First-principles data

Within r²SCAN, Zr36Au17C18S (P-6m2) is found to have a G-modulus of 58 GPa and a Young's modulus of 156 GPa.

Within r²SCAN, the Li-Cu-Al compound Li2Cu2Al (R-3m) is found to have a G-modulus of 33 GPa and a Young's modulus of 85 GPa.